Simulation summary

Formula  Space group  System  Theory  Remark  Computed lowest direct band-gap energy E_dir [eV]  measured
cubic zinc sulfide  -  -0.75% (110) biaxial strain  WC  -  2.056  unstrained ZnS (β, F-43m): band gap 3.66 eV
GeBi₂Sb₂Te₇  P3m1, No. 156  -  HSE06@PBE  doubtful: the step to a band edge, which was taken from another method's bands, may not hold here  0.467  -
ordered Cd₀.₅Zn₀.₅Sc₂O₄  F4̄3m, No. 216  -  PBE  -  3.109  -
ordered GaSe₀.₅S₀.₅  R3m, No. 160  -  LDA (VWN)  -  1.048  -
KTa₃O₈  Pmmn, No. 59  -  HSEsol  -  4.676  -
Mg3Se2Te  P3m1  +0.75% biaxial strain in the (0001) plane  HSE06  -  2.590  -
InGaAlAs3  P3m1  -  PBE0  -  1.312  -
MgInAlO4  R3m  +1% uniaxial strain along [1-100]  HSE06+D4  -  4.237  -